First-principles data

compound & case & theory & remark & result \\
\hline
adsorbed SiH$_{3}$CH$_{2}$CHCH$_{2}$ on Si-terminated NiSi$_{2}$(111) & - & rev-vdW-DF2 & - & shortest bond from adsorbate C to surface Si 1.95 Å; longest C-C bond length within the adsorbate 1.57 Å; C-Si bond length within the adsorbate 1.89 Å; Si-H bond length within the adsorbate 1.49 Å \\
adsorbed CHCHC on Si-terminated Mo$_{3}$Si(110) & - & rev-vdW-DF2 & - & shortest bond from adsorbate C to surface Si 1.86 Å; shortest bond from adsorbate C to surface Mo 2.08 Å; longest C-C bond length within the adsorbate 1.42 Å; longest C-H bond length within the adsorbate 1.10 Å \\
adsorbed CH$_{3}$C(CH$_{2}$)N on Si-terminated TaSi$_{2}$(10$\bar{1}$2) & - & rev-vdW-DF2 & the surface itself rearranges & shortest bond from adsorbate C to surface Si 2.06 Å; shortest bond from adsorbate C to surface Ta 2.26 Å; shortest bond from adsorbate N to surface Si 1.83 Å; shortest bond from adsorbate N to surface Ta 2.17 Å; longest C-H bond length within the adsorbate 1.11 Å; longest C-C bond length within the adsorbate 1.51 Å \\
atomic C adsorbed on Si-terminated MnP-type RhSi(011) (axes b < a < c) & - & rev-vdW-DF2 & - & shortest bond from adsorbate C to surface Si 1.84 Å; shortest bond from adsorbate C to surface Rh 2.17 Å \\
HCN–NiSi(010) adsorption system (nickel/silicon surface termination, Miller indices in the b < a < c setting) & - & rev-vdW-DF2 & - & shortest bond from adsorbate C to surface Si 1.94 Å; shortest bond from adsorbate N to surface Si 1.76 Å; C-H bond length within the adsorbate 1.10 Å; C-N bond length within the adsorbate 1.28 Å \\
HCO on Si-terminated tetragonal MoSi$_{2}$(112) & - & rev-vdW-DF2 & - & shortest bond from adsorbate C to surface Si 1.90 Å; shortest bond from adsorbate C to surface Mo 2.31 Å; shortest bond from adsorbate O to surface Si 1.69 Å; C-H bond length within the adsorbate 1.10 Å; C-O bond length within the adsorbate 1.42 Å \\
CHCHCCHCH adsorbed on Co/Si-terminated CoSi2(110) & - & rev-vdW-DF2 & - & shortest bond from adsorbate C to surface Si 1.87 Å; shortest bond from adsorbate C to surface Co 2.08 Å; longest C-H bond length within the adsorbate 1.10 Å; longest C-C bond length within the adsorbate 1.44 Å \\
Cp adsorbed on Si-terminated C54-TiSi2(111) precovered with 8.8 Si per nm² & supercell area of 1.36 nm² & rev-vdW-DF2 & - & shortest bond from adsorbate C to surface Si 1.92 Å; longest C-C bond length within the adsorbate 1.56 Å \\
CCN on CsCl-type RuSi(110) terminated by both Ru and Si & - & rev-vdW-DF2 & - & shortest bond from adsorbate C to surface Si 1.83 Å; shortest bond from adsorbate C to surface Ru 2.10 Å; C-C bond length within the adsorbate 1.39 Å; C-N bond length within the adsorbate 1.17 Å \\
CHCC adsorbed on Co/Si-terminated CoSi(100) & - & rev-vdW-DF2 & - & shortest bond from adsorbate C to surface Si 1.85 Å; shortest bond from adsorbate C to surface Co 1.98 Å; C-C bond length within the adsorbate 1.40 Å; C-H bond length within the adsorbate 1.09 Å \\
adsorbed CH$_{3}$NCH on Si-terminated NbSi$_{2}$(10$\bar{1}$2) & - & rev-vdW-DF2 & - & shortest bond from adsorbate C to surface Si 1.84 Å; shortest bond from adsorbate C to surface Nb 2.36 Å; shortest bond from adsorbate N to surface Si 1.87 Å; shortest bond from adsorbate N to surface Nb 2.35 Å; C-H bond length within the adsorbate 1.10 Å; longest C-N bond length within the adsorbate 1.48 Å \\
CHC on the Si-terminated PtSi(011) surface (axes b < a < c) & - & rev-vdW-DF2 & - & shortest bond from adsorbate C to surface Si 1.81 Å; C-C bond length within the adsorbate 1.22 Å; C-H bond length within the adsorbate 1.07 Å \\
CH$_{2}$N(C)CHC adsorbed on Ni-terminated δ-Ni$_{2}$Si(100) (axes b < a < c) & - & rev-vdW-DF2 & - & shortest bond from adsorbate C to surface Si 1.82 Å; shortest bond from adsorbate C to surface Ni 1.86 Å; C-C bond length within the adsorbate 1.40 Å; longest C-H bond length within the adsorbate 1.10 Å; longest C-N bond length within the adsorbate 1.44 Å \\
CH$_{3}$NCH adsorbed on the Si-terminated HfSi(210) surface (b < c < a) & - & rev-vdW-DF2 & - & shortest bond from adsorbate C to surface Si 1.85 Å; shortest bond from adsorbate C to surface Hf 2.36 Å; shortest bond from adsorbate N to surface Hf 2.21 Å; C-H bond length within the adsorbate 1.10 Å; longest C-N bond length within the adsorbate 1.47 Å \\
CCCC on Si-terminated tetragonal WSi$_{2}$(112) & - & rev-vdW-DF2 & - & shortest bond from adsorbate C to surface Si 1.87 Å; shortest bond from adsorbate C to surface W 2.25 Å; longest C-C bond length within the adsorbate 1.47 Å \\
SiH$_{3}$CH$_{2}$CHCH$_{2}$ on the Si-terminated IrSi(011) surface (axes b < a < c) & - & rev-vdW-DF2 & a pose with a barely broken bond is lower; some starts fell apart, so it may be short-lived & shortest bond from adsorbate C to surface Si 1.89 Å; shortest bond from adsorbate C to surface Ir 2.21 Å; longest C-C bond length within the adsorbate 1.54 Å; C-Si bond length within the adsorbate 1.90 Å; longest Si-H bond length within the adsorbate 1.50 Å \\